Calculated properties

ordered Hf$_{0.5}$Zr$_{0.5}$O$_{2}$ (space group Pc, no. 7), Al$_{\mathrm{Zr}}$-Y$_{\mathrm{Hf}}$ associate, ordered phase of the alloy, minimum-energy defect configuration at each q; HSE06 (remark: its two charges lie on unlike sites or axes; not checked against measurements); (2-/0) level relative to the valence band maximum 1.49 eV; pressure coefficient of the (0/-2) charge transition level with respect to the valence band edge -4 meV/GPa; rate of change with pressure of E$_{C}$ − E$_{T}$ for the (0/-2) level 15 meV/GPa
MgO (space group Fm-3m), Co on Mg's site, net spin 0 μB at charge +1 and 1 μB at charge 0, in a metastable form at charge 0; r2SCAN (remark: the spin is unsure; a lower electronic state was found; this method missed its lab check); (0/1+) level relative to the valence band maximum 2.13 eV; (0/1+) level's depth below the conduction band minimum 3.56 eV
A-type La$_{2}$O$_{3}$, Fe$_{\mathrm{La}}$; r²SCAN with HSE06 band edges (remark: less sure for a partly filled d or f shell; r2SCAN misplaces the host's 4f levels; a charge may not be stable; the host's gap may be too narrow; this method missed its lab check); (2+/3+) level relative to the valence band maximum 0.87 eV; (2+/3+) level's depth below the conduction band minimum 4.42 eV; (1+/2+) level relative to the valence band maximum 0.98 eV; (1+/2+) level's depth below the conduction band minimum 4.30 eV; (0/1+) level relative to the valence band maximum 0.98 eV; (0/1+) level's depth below the conduction band minimum 4.30 eV
wurtzite AlN (space group P63mc), C on N's site next to Ca on Al's site, in its lowest form at each charge; DD-r²SCAN (remark: the pair may not be bound; not checked against measurements); (2-/1-) level relative to the valence band maximum 3.92 eV; pressure coefficient of the (-1/-2) charge transition level with respect to the valence band edge 8 meV/GPa; rate of change with pressure of E$_{C}$ − E$_{T}$ for the (-1/-2) level 36 meV/GPa
monoclinic ZrO2 (space group P21/c), Ge on Zr's site next to Si on Zr's site, in its lowest form at each charge; HSE06 (remark: its two charges lie on unlike sites or axes; not checked against measurements); (2-/0) level relative to the valence band maximum 3.76 eV; pressure coefficient of the (0/-2) charge transition level with respect to the valence band edge 51 meV/GPa; rate of change with pressure of E$_{C}$ − E$_{T}$ for the (0/-2) level -54 meV/GPa
Cl adatom on free-standing monolayer SnO; dielectric-dependent range-separated hybrid r²SCAN (remark: the defect holds the carrier little better than the perfect sheet does; an unsure charge correction; such values missed their lab check); (2-/1-) level relative to the valence band maximum 5.34 eV; (2-/1-) level's depth below the conduction band minimum 0.28 eV; (-1/-2) charge transition level relative to the vacuum level -1.71 eV
In3AlAs4 (space group P-43m), vanadium (V, which isn't a vacancy) on In's site, an ordered alloy; DD-RSH-CAM (remark: spin-orbit coupling matters here, and is left out; less sure for a partly filled d or f shell; this method missed its lab check); (1-/0) level relative to the valence band maximum 1.00 eV; (1-/0) level's depth below the conduction band minimum 0.15 eV
Aurivillius-phase Bi$_{2}$O$_{9}$SrTa$_{2}$ (space group Cmc2$_{1}$, no. 36), Ar$_{\mathrm{i}}$; HSE06 (remark: the carriers may be the host's own; a lower state may be missing; the guest may have taken a host atom's site; the host's gap is unsure; this method missed its lab check); (0/2+) level relative to the valence band maximum 1.81 eV; (0/2+) level's depth below the conduction band minimum 1.95 eV
2H-MoSe$_{2}$ (space group P6$_{3}$/mmc, no. 194), Au$_{\mathrm{i}}$; G0W0@r²SCAN + r²SCAN+rVV10 relaxation energies (remark: a lower state may be missing; spin-orbit coupling matters here, and is left out; less sure for a partly filled d or f shell; not converged with the cell's size; not checked against measurements); (0/1+) level relative to the valence band maximum 1.02 eV
4H-CSi, C$_{\mathrm{Si}}$-N$_{\mathrm{C}}$ associate, global-minimum configuration found for each charge state; DD-r²SCAN (remark: not checked against measurements); (1-/0) level relative to the valence band maximum 3.03 eV; pressure coefficient of the (0/-1) charge transition level with respect to the valence band edge 2 meV/GPa; rate of change with pressure of E$_{C}$ − E$_{T}$ for the (0/-1) level 1 meV/GPa
α-Al$_{2}$O$_{3}$ (space group R$\bar{3}$c, no. 167), Y$_{\mathrm{Al}}$-V$_{\mathrm{O}}$ associate, net spin moment: 0 μB for charge 0, 1 μB for charge -1; HISS (remark: this method missed its lab check); (1-/0) level relative to the valence band maximum 7.65 eV; (1-/0) level's depth below the conduction band minimum 1.79 eV
β-Ga2O3 (space group C2/m), N on O's site next to a vacancy of O, on the O site with 4 Ga neighbours at a mean 2.01 Å and the O site with 3 Ga neighbours at a mean 1.87 Å, net spin 0 μB at charge +3 and 1 μB at charge +2; HSE06 (remark: the pair isn't bound at some charges); (2+/3+) level relative to the valence band maximum 1.04 eV; (2+/3+) level's depth below the conduction band minimum 3.17 eV
extra cobalt atom in organosilicate glass (SiCOH) with one methyl group per three Si, average of the lowest-energy sites of the cells; r²SCAN+rVV10 on r²SCAN geometries (remark: not checked against measurements; the glass is a bond-switching model); (1+/2+) level relative to the valence band maximum 1.51 eV; (0/1+) level relative to the valence band maximum 3.96 eV; (1-/0) level relative to the valence band maximum 4.81 eV
ordered Mg$_{0.5}$Zn$_{0.5}$O (space group Pmc2$_{1}$, no. 26), Pt$_{\mathrm{Zn}}$, ordered alloy; r²SCAN with HSE06 band edges (remark: spin-orbit coupling matters here, and is left out; less sure for a partly filled d or f shell; an unsure finite-size correction; the host's gap may be too narrow); (1+/2+) level relative to the valence band maximum 1.09 eV; (1+/2+) level's depth below the conduction band minimum 2.78 eV
low quartz (O$_{2}$Si), As$_{\mathrm{Si}}$-Ga$_{\mathrm{Si}}$ associate, global-minimum configuration found for each charge state; DD-r²SCAN (remark: the pair may not be bound; its two charges lie on unlike sites or axes; not checked against measurements); (2-/0) level relative to the valence band maximum 7.38 eV; pressure coefficient of the (0/-2) charge transition level with respect to the valence band edge 65 meV/GPa; rate of change with pressure of E$_{C}$ − E$_{T}$ for the (0/-2) level 64 meV/GPa
Ge4SeS3 (space group P-1), C on S's site, an ordered alloy, on the 2i site with 3 Ge neighbours at a mean 2.43 Å; DD-RSH-CAM (remark: a charge may not be stable); (0/4+) level relative to the valence band maximum 0.07 eV; (0/4+) level's depth below the conduction band minimum 1.50 eV; (1-/0) level relative to the valence band maximum 0.26 eV; (1-/0) level's depth below the conduction band minimum 1.31 eV; (2-/1-) level relative to the valence band maximum 0.48 eV; (2-/1-) level's depth below the conduction band minimum 1.09 eV
cubic AsB (space group F$\bar{4}$3m, no. 216), Sb$_{\mathrm{B}}$, global-minimum configuration found for each charge state; HSE06 (remark: not checked against measurements); (1+/2+) level relative to the valence band maximum 0.99 eV; pressure coefficient of the (+2/+1) charge transition level with respect to the valence band edge -1 meV/GPa; rate of change with pressure of E$_{C}$ − E$_{T}$ for the (+2/+1) level -6 meV/GPa
ordered Ga$_{0.875}$Al$_{0.125}$As (space group F$\bar{4}$3m, no. 216), Si$_{\mathrm{As}}$, ordered alloy, 16e, Ga×4 at 2.46 Å on average; HSE06 (remark: spin-orbit coupling matters here, and is left out; may be too deep; not checked against measurements); (1-/0) level relative to the valence band maximum 0.12 eV; (1-/0) level's depth below the conduction band minimum 1.36 eV
m-HfO$_{2}$, Y$_{\mathrm{Hf}}$-V$_{\mathrm{O}}$ associate, O site with 3 Hf ligands, mean bond length 2.08 Å, net spin moment 0 μB when the charge is +1 and 1 μB when it is 0, metastable geometry at charge 0; HSE06; (0/1+) level relative to the valence band maximum 3.93 eV; (0/1+) level's depth below the conduction band minimum 1.79 eV
cubic O$_{3}$SrTi (space group Pm$\bar{3}$m, no. 221), Gd$_{\mathrm{Ti}}$; HSE06 (remark: the host's gap is unsure; not checked against measurements; 4f levels left out); (1-/1+) level relative to the valence band maximum 0.68 eV; (1-/1+) level's depth below the conduction band minimum 2.65 eV
zinc-blende CdTe (space group F$\bar{4}$3m, no. 216), Cl$_{\mathrm{i}}$; HSE06 (remark: a lower state may be missing; spin-orbit coupling matters here, and is left out; this method missed its lab check); (1-/1+) level relative to the valence band maximum 0.67 eV; (1-/1+) level's depth below the conduction band minimum 0.91 eV
ordered ZnSe$_{0.25}$S$_{0.75}$ (space group P$\bar{4}$3m, no. 215), F$_{\mathrm{i}}$, ordered alloy; DD-RSH-CAM (remark: a lower state may be missing; this method missed its lab check); (1-/1+) level relative to the valence band maximum 0.76 eV; (1-/1+) level's depth below the conduction band minimum 2.95 eV
isolated Ni atom dissolved in bond-switching-generated amorphous SiO$_{2}$ of standard density, average of the lowest-energy sites of the cells; r²SCAN+rVV10 on r²SCAN geometries (remark: not checked against measurements; the glass is a bond-switching model); (1+/2+) level relative to the valence band maximum 1.53 eV; (0/1+) level relative to the valence band maximum 3.68 eV; (1-/0) level relative to the valence band maximum 5.03 eV
wurtzite GaN, Be$_{\mathrm{Ga}}$-V$_{\mathrm{Ga}}$ associate, net spin moment: 1 μB for charge +1, 0 μB for charge 0, metastable defect configuration for charge 0; r2SCAN (remark: the same atoms are lower as another defect; this method missed its lab check); (0/1+) level relative to the valence band maximum 1.18 eV; (0/1+) level's depth below the conduction band minimum 1.19 eV
W atom dissolved interstitially in amorphous Si$_{2}$N$_{2}$O, average of the lowest-energy sites of the cells; HSE06 on r²SCAN geometries (remark: not checked against measurements; a learned potential made the glass; the guest binds to a flaw of the glass in some cells); (2+/3+) level relative to the valence band maximum 0.29 eV; (1+/2+) level relative to the valence band maximum 1.23 eV; (0/1+) level relative to the valence band maximum 2.20 eV
rhombohedral Bi$_{2}$Se$_{3}$ (space group R$\bar{3}$m, no. 166), Pb$_{\mathrm{Bi}}$; HSE06 (remark: spin-orbit coupling matters here, and is left out; a charge may not be stable; this method missed its lab check); (1-/1+) level relative to the valence band maximum 0.03 eV; (1-/1+) level's depth below the conduction band minimum 0.80 eV
ordered Ga$_{0.75}$Al$_{0.25}$P (space group P$\bar{4}$3m, no. 215), Si$_{\mathrm{P}}$, ordered alloy; DD-RSH-CAM (remark: not converged with the cell's size; this method missed its lab check); (1-/0) level relative to the valence band maximum 0.34 eV; (1-/0) level's depth below the conduction band minimum 2.04 eV
extra antimony atom in sp² amorphous BN, average of the lowest-energy sites of the cells; r2SCAN (remark: not checked against measurements; the glass is a bond-switching model; inside a band); (2+/3+) level relative to the valence band maximum -0.45 eV
α-MoTe$_{2}$, Pb$_{\mathrm{Mo}}$; r²SCAN+rVV10 with HSE06 band edges (remark: spin-orbit coupling matters here, and is left out); (0/1+) level relative to the valence band maximum 0.34 eV; (0/1+) level's depth below the conduction band minimum 0.85 eV; (1-/0) level relative to the valence band maximum 0.77 eV; (1-/0) level's depth below the conduction band minimum 0.42 eV
hafnon (HfO$_{4}$Si), Cu$_{\mathrm{i}}$; HSE06 (remark: a lower state may be missing; the carriers may be the host's own; less sure for a partly filled d or f shell; the host's gap may be too narrow; this method missed its lab check); (1+/2+) level relative to the valence band maximum 2.15 eV; (1+/2+) level's depth below the conduction band minimum 5.10 eV; (1-/1+) level relative to the valence band maximum 5.80 eV; (1-/1+) level's depth below the conduction band minimum 1.45 eV
bixbyite In2O3 (space group Ia-3), Zn on In's site next to Zr on In's site, in its lowest form at each charge; DD-r²SCAN (remark: the pair may not be bound; not checked against measurements); (1+/2+) level relative to the valence band maximum 0.66 eV; pressure coefficient of the (+2/+1) charge transition level with respect to the valence band edge -14 meV/GPa; rate of change with pressure of E$_{C}$ − E$_{T}$ for the (+2/+1) level 50 meV/GPa
C-type O$_{3}$Y$_{2}$, Ti$_{\mathrm{Y}}$, Y site with 6 O ligands, mean bond length 2.28 Å, net spin moment 1 μB when the charge is +2 and 0 μB when it is +1, metastable geometry at charge +1; HSE06 (remark: the host itself traps this carrier about as well); (1+/2+) level relative to the valence band maximum 0.40 eV; (1+/2+) level's depth below the conduction band minimum 5.26 eV